Crystal & Symmetry & System & Functional & Remark & Result \\
\hline
AlIn2P2As & Imm2 & -2% uniaxial strain along [010] & DFT-PBEsol & - & maximum distance from As to its first-shell neighbors 2.619 Å; mean ε_trans 0.542 % \\
Ga4As3Bi & Pmm2 & - & DFT-PBEsol & - & maximum distance from As to its first-shell neighbors 2.489 Å \\
GaIn2As2Sb & Imm2 & +1.5% biaxial strain in the (001) plane & DFT-PBE & - & maximum distance from As to its first-shell neighbors 2.700 Å; relative change in the (001) interplanar spacing -1.485 % \\
Al3As2Sb & Imm2 & +1% biaxial strain in the (001) plane & DFT-PBEsol & - & maximum distance from As to its first-shell neighbors 2.496 Å; relative change in the (001) interplanar spacing -1.031 % \\
Zn2AsBr & P2 & +1.6% biaxial strain in the (001) plane & PBE+D3(BJ) & - & maximum distance from As to its first-shell neighbors 2.540 Å; relative change in the (001) interplanar spacing -0.942 % \\
Al5GaAs6 & Pmm2 & - & DFT-PBEsol & - & maximum distance from As to its first-shell neighbors 2.461 Å \\
FeAsS & P21/c & -1% biaxial strain in the (100) plane & DFT-PBEsol & - & maximum distance from As to its first-shell neighbors 2.385 Å; relative change in the (100) interplanar spacing 0.347 % \\
Pd2As & Cmc21 & - & DFT (r2SCAN) & - & maximum distance from As to its first-shell neighbors 2.928 Å \\
Pb2AsTaO6 & Amm2 & -2% uniaxial strain along [001] & DFT-PBEsol & - & maximum distance from As to its first-shell neighbors 1.795 Å; mean ε_trans 0.294 % \\
AlIn6PAs6 & Cm & +2% biaxial strain in the (010) plane & DFT (r2SCAN) & - & maximum distance from As to its first-shell neighbors 2.690 Å; relative change in the (010) interplanar spacing -1.230 % \\
Ga2Al3P2As3 & Imm2 & - & DFT-PBE & - & maximum distance from As to its first-shell neighbors 2.484 Å \\
Al4As3Sb & Cm & +1% biaxial strain in the (010) plane & DFT-PBE & - & maximum distance from As to its first-shell neighbors 2.544 Å; relative change in the (010) interplanar spacing -0.556 % \\
CoMnAs4 & P2/m & +1% biaxial strain in the (001) plane & DFT-PBEsol & - & maximum distance from As to its first-shell neighbors 2.532 Å; relative change in the (001) interplanar spacing -0.369 % \\
Al7PAs6 & Imm2 & +1% biaxial strain in the (001) plane & DFT-PBE & - & maximum distance from As to its first-shell neighbors 2.497 Å; relative change in the (001) interplanar spacing -0.964 % \\
GaInAs2 & Cm & +0.8% uniaxial strain along [010] & DFT-PBEsol & - & maximum distance from As to its first-shell neighbors 2.637 Å; mean ε_trans -0.213 % \\
Nb2AsP & Imm2 & -1% uniaxial strain along [001] & DFT-PBE & - & maximum distance from As to its first-shell neighbors 2.640 Å; mean ε_trans 0.264 % \\
ZnPdBaAs2 & C2/m & +1.6% biaxial strain in the (001) plane & DFT-PBE & - & maximum distance from As to its first-shell neighbors 2.662 Å; relative change in the (001) interplanar spacing -0.942 % \\
InGa3As4 & Cm & -0.8% biaxial strain in the (100) plane & DFT-PBE & - & maximum distance from As to its first-shell neighbors 2.638 Å; relative change in the (100) interplanar spacing 0.344 % \\
olivine-type lithium manganese arsenate & - & +0.5% uniaxial strain along [001] & DFT-PBE & not the ground state & maximum distance from As to its first-shell neighbors 1.733 Å; mean ε_trans -0.119 % \\
arsenolamprite (arsenic) & - & at 1 GPa & PBE+D3(BJ) & - & maximum distance from As to its first-shell neighbors 2.509 Å; dilatation ΔV/V -2.642 % \\
Ba3B2As4 & P212121 & -2% biaxial strain in the (010) plane & DFT-PBEsol & - & maximum distance from As to its first-shell neighbors 1.876 Å; relative change in the (010) interplanar spacing 1.495 % \\
AlB5As6 & Amm2 & at 1 GPa & PBE+D3(BJ) & - & maximum distance from As to its first-shell neighbors 2.033 Å; dilatation ΔV/V -3.328 % \\
Ga4Al3As7 & Cm & +2.4% biaxial strain in the (100) plane & DFT (LDA) & - & maximum distance from As to its first-shell neighbors 2.485 Å; relative change in the (100) interplanar spacing -1.276 % \\
In6P5As & Cm & +2% uniaxial strain along [001] & DFT-PBEsol & - & maximum distance from As to its first-shell neighbors 2.629 Å; mean ε_trans -0.553 % \\